Simulation summary

crystal; symmetry; theory; electron band mass [m_0]
ZnSnAs2; P-4m2; r²SCAN+rVV10; 0.03
potassium sodium samarium chloride K₂NaSmCl₆; No. 14; r²SCAN+rVV10; 14.00
sodium lithium titanium bromide NaLi₂TiBr₆; No. 1; r²SCAN+U+rVV10; 8.90
C₁₇H₁₃NO₄; No. 4; r²SCAN+rVV10; 7.70
C₈H₆BrNS; No. 19; r²SCAN+rVV10; 12.00
AcLaO₂Te; No. 107; r2SCAN; 0.67
CuPSe₃; No. 136; r2SCAN; 2.30
V₂OF₅; No. 7; r²SCAN+U; 9.40